DFT results

We ran LAK on r2SCAN geometries on a Ga atom (bonded to 4 O; 2.76 Å from the defect) at an O vacancy holding two H (charge +2; as one H on metal and a hydroxyl; the missing O was bonded to 1 Ga and 2 Zn; nearest metals Ga at 1.8 Å, Zn at 2.5 Å, Zn at 2.8 Å, In at 3.1 Å and Ga at 3.7 Å) in underdense amorphous InGaZnO4 of density 4.75 g/cm³ (remark: such values missed their lab check; a learned potential made the glass) and found that its quadrupole coupling C_Q of ⁷¹Ga is 14.6 MHz.